First-principles data

At the DFT (r2SCAN) level, the (10-11) surface of GaAl3O6 (R-3) (ending in GaO over O, from the bulk band edges) shows an electron affinity (EA) of 1.42 eV.
At the hybrid DFT (HSE06) level, an ordered Sr0.5Ca0.5MoO4(101) slab (I-4m2, no. 119) (top layer O, then Mo, O and 2 O, from the bulk band edges) shows an electron affinity (EA) of 4.96 eV.
According to hybrid DFT (HSE06), a ZnSiAsP(110) slab (I212121, no. 24) (top layer ZnSiAs2, then ZnSiP2, from the bulk band edges) has an electron affinity (EA) of 3.82 eV.
According to hybrid DFT (HSE06), the (100) surface of Rb3CrF7 (P4/mbm) (ending in Rb over F, from the bulk band edges) has an electron affinity (EA) of 4.79 eV.
At the hybrid DFT (HSE06) level, a Sb2Te3(10-1) slab (C2/m, no. 12) (top layer Te, then Sb, from the bulk band edges) shows an electron affinity (EA) of 4.17 eV.
According to DFT (r2SCAN), a Mg(BF4)F(010) slab (C2/c, no. 15) (top layer 2 F, then B, from the bulk band edges) has an electron affinity (EA) of 1.95 eV.
According to DFT (r2SCAN), the (10-11) surface of KAsF6 (R-3m) (ending in half a plane of K over 2 F, from the bulk band edges) has an electron affinity (EA) of 1.73 eV.
According to hybrid DFT (HSE06), an AgGaSeS(110) slab (I212121, no. 24) (top layer Se, then AgGa, from the bulk band edges) has an electron affinity (EA) of 4.42 eV.
At the hybrid DFT (HSE06) level, the (110) surface of ZnGa2GeN4 (I-42m) (ending in ZnGeN2 over N, from the bulk band edges) shows an electron affinity (EA) of 3.60 eV.
According to DFT (r2SCAN), a BaYCo2O5(101) slab (Pmma, no. 51) (top layer a half-occupied layer of O, then O and O, from the bulk band edges) has an electron affinity (EA) of 3.94 eV.
At the hybrid DFT (HSE06) level, a Ca2LaSbO6(10-1) slab (P21/c, no. 14) (top layer O, then O, O and Ca2LaSb, from the bulk band edges) shows an electron affinity (EA) of 1.24 eV.
According to DFT (r2SCAN), the (101) surface of Ba2CaWO6 (I4/m) (ending in half a plane of Ca over BaO, from the bulk band edges) has an electron affinity (EA) of 0.15 eV.
According to hybrid DFT (HSE06), a Ba2NiRhO6(111) slab (Fm-3m, no. 225) (top layer a half-occupied layer of Ni, then BaO3, from the bulk band edges) has an electron affinity (EA) of 4.19 eV.
At the r2SCAN+rVV10 level, the (100) surface of C14H20CoCuN4O12 (P-1) (ending in O over H and HO, from the bulk band edges) shows an electron affinity (EA) of 4.04 eV.
According to DFT (r2SCAN), the (10-11) surface of Ti2Ru3As2 (R3m) (ending in Ti over Ru, As, Ru, Ti and Ru, from the bulk band edges) has an electron affinity (EA) of 2.60 eV.
According to hybrid DFT (HSE06), a Ba3NiTa2O9(01-12) slab (P-3m1, no. 164) (top layer a half-occupied layer of O, then Ba, from the bulk band edges) has an electron affinity (EA) of 1.47 eV.
According to DFT (r2SCAN), a BaCuTe2O7(010) slab (Ama2, no. 40) (top layer a half-occupied layer of O, then O, from the bulk band edges) has an electron affinity (EA) of 5.90 eV.
At the DFT (r2SCAN) level, the (211) surface of ErMoB4 (Pbam) (ending in Mo2B7 over Er2B, from the bulk band edges) (remark: 4f levels left out) shows an electron affinity (EA) of 3.95 eV.
According to hybrid DFT (HSE06), an Ag2CdGeS4(101) slab (I-42m, no. 121) (top layer a half-occupied layer of Cd, then S, from the bulk band edges) has an electron affinity (EA) of 4.47 eV.
According to r2SCAN+U, a MgFeF4(100) slab (Cmmm, no. 65) (top layer F, then MgFeF2, from the bulk band edges) has an electron affinity (EA) of 2.43 eV.
At the hybrid DFT (HSE06) level, a KHgSbS3(11-3) slab (C2/c, no. 15) (top layer a half-occupied layer of K, then S, from the bulk band edges) shows an electron affinity (EA) of 2.67 eV.
At the hybrid DFT (HSE06) level, the (10-1) surface of BaP2 (P21/c) (ending in Ba over P, from the bulk band edges) shows an electron affinity (EA) of 2.87 eV.
According to DFT (r2SCAN), an ordered Cd0.5Zn0.5S(30-1) slab (Cm, no. 8) (top layer Cd2Zn2S3, then S, from the bulk band edges) has an electron affinity (EA) of 4.39 eV.
According to DFT (r2SCAN), a Mg4Nb2O9(10-11) slab (P-3c1, no. 165) (top layer O (out of 3 O), then Mg (out of Mg2Nb), O (out of 3 O), 2 O (out of 3 O), MgNb (out of Mg2Nb), 2 O (out of 3 O) and Mg2Nb, from the bulk band edges) has an electron affinity (EA) of 2.81 eV.
At the r2SCAN+U level, a Fe5(PO4)4(01-1) slab (P-1, no. 2) (top layer FeO, then O, from the bulk band edges) shows an electron affinity (EA) of 5.28 eV.
According to DFT (r2SCAN), a (121) slab of sinhalite (MgAlBO4) (top layer a half-occupied layer of O, then 3 O, from the bulk band edges) has an electron affinity (EA) of 1.06 eV.
At the r2SCAN+rVV10 level, a BaAg2Te2(001) slab (Pnma, no. 62) (top layer BaTe, then Ag, from the bulk band edges) shows an electron affinity (EA) of 2.50 eV.
At the hybrid DFT (HSE06) level, the (011) surface of ZnSeO4·H2O (C2/c) (ending in O (out of 3 O) over 2 O (out of 3 O) and SeH, from the bulk band edges) shows an electron affinity (EA) of 4.25 eV.
According to hybrid DFT (HSE06), a half-Heusler TiPtGe(111) slab (F-43m, no. 216) (top layer Ti, then Pt, from the bulk band edges) has an electron affinity (EA) of 2.54 eV.
At the hybrid DFT (HSE06) level, an AgZn3InS5(021) slab (P1, no. 1) (top layer AgZn3InS5, then S, from the bulk band edges) shows an electron affinity (EA) of 4.19 eV.
At the hybrid DFT (HSE06) level, the (100) surface of Hf2Pd2InSb (I-42d) (ending in half a plane of Pd over Hf2InSb, from the bulk band edges) shows an electron affinity (EA) of 3.75 eV.
At the hybrid DFT (HSE06) level, a KNH2SO3(011) slab (Pbcm, no. 57) (top layer H, then N, H (out of HO), O (out of HO), O, S, O and 2 K, from the bulk band edges) shows an electron affinity (EA) of 0.01 eV.